Calculated properties

Gd₃K₃O₅NH (space group Cm, monoclinic) by r²SCAN -> enthalpy of formation -2.42 eV per atom
BaSi2O5 (space group P3121) by r²SCAN -> enthalpy of formation -3.09 eV per atom [lab value: BaSi2O5 (Pnma): formation enthalpy -2553.1 kJ/mol (298 K)]
monoclinic WO₃ (space group P2₁/c, monoclinic) by r2SCAN+U -> enthalpy of formation -2.20 eV per atom [lab value: formation enthalpy -201.45 kcal/mol (298 K, yellow form)]
Ir₈Ta₅Ti₃Li₃Si₈ (space group Pmm2, orthorhombic) by r²SCAN -> enthalpy of formation -0.87 eV per atom